We ran r2SCAN ΔSCF on r2SCAN+rVV10 geometries on a surface Ti atom (bonded to 5 O, and to N of the adsorbate; 0.8 Å below the adsorbate-free surface's top heavy atom; one of 2 alike) beside the adsorbed product of the step Hf(NMe2)4 → Hf(NMe2)3* + NMe2* on bare anatase TiO2(101) (coverage 0.86 per nm²) (remark: its lab check passed, but had no case like this; the product may have lower forms; less sure, as electrons probably drifted into a level that the hole pulls down; less sure for a transition metal in a compound) and found that its ΔBE(Ti 2p3/2) vs. the substrate peak is -0.31 eV and its Ti 2p3/2 core-level shift from the substrate line (final-state part only) is -0.17 eV.